Computed values

With HSE06, we obtain for interstitial Rh in monoclinic HfO2 in P21/c (net spin 1 μB at charge +4 and 0 μB at charge +3) (remark: an unsure charge correction; such values missed their lab check) an emission FWHM at 0 K for electron capture in charge state +4 of 0.50 eV.